compound & symmetry & functional & result \\
\hline
ZnBeO2 & I-42d & r2SCAN's bands fitted to HSE06's (with spin-orbit coupling) & band gap of the bands used, in HSE06 with spin-orbit coupling 4.60 eV \\
CdTl & #129 & r2SCAN+rVV10 & density 10.34 g/cm³; energy above competing phases 36 meV/atom; cohesive energy 1.79 eV/atom; states at Fermi level 0.42 per eV per atom \\